{"compound": "MgHgZn2S4", "space_group": "Cm, monoclinic", "method": "HSE06", "computed Eg [eV]": 2.0}